Calculations on the reaction Si-H + H2S → Si-SH + H2 of one molecule with one Si-H bond in hydrogenated amorphous silicon-carbon alloy (a-SiC:H) with 42 at.% H (model composition Si$_{40}$C$_{44}$H$_{60}$) (at one 1.5 Å bond picked for a low transition state, with the attacked Si bonded to 1 H and 3 C, and the leaving H to 1 Si, at the transition state) with r²SCAN+rVV10 (remark: the glass is a bond-switching model) yield an imaginary wavenumber with the rest of the glass held still of 605 cm-1, a distance from the attacked Si to the leaving H of 1.85 Å, a distance from the attacked Si to the molecule's S of 2.70 Å, a distance from the molecule's S to the transferred H of 1.96 Å and a distance from the leaving H to the transferred H of 0.85 Å.